monoclinic O<sub>2</sub>Zr, Be<sub>Zr</sub>, charge -1, spin 1/2, about C1 symmetry, nucleus: Zr with 7 O at 2.03 to 2.38 Å, 2.12 Å from the atom with the most spin / HSE06 (remark: this charge is never the stable one) / quadrupole interaction constant eQV_zz/h for zirconium-91: -35.2 MHz / asymmetry parameter of the electric-field-gradient (EFG) tensor: 0.52 / Voronoi atomic spin population ρ: -0.017 electrons / spin-up minus spin-down s occupation in the atom's PAW sphere: -0.004 electrons / N<sub>d</sub>↑ − N<sub>d</sub>↓ in the atom's PAW sphere: -0.013 electrons
HfO<sub>4</sub>Zr (Pc, monoclinic), C<sub>O</sub>-Sc<sub>Hf</sub> complex, polar orthorhombic phase, Hf and Zr in alternate (001) planes, charge +2, spin 1/2, on the O site with 1 Hf and 2 Zr at a mean 2.11 Å, about C1 symmetry, nucleus: Zr with 6 O at 2.02 to 2.35 Å and 1 C at 2.22 Å, 2.22 Å from the atom with the most spin / PBEsol on HSE06 geometries / quadrupole interaction constant eQV_zz/h for zirconium-91: 69.8 MHz / Voronoi atomic spin population ρ: 0.111 electrons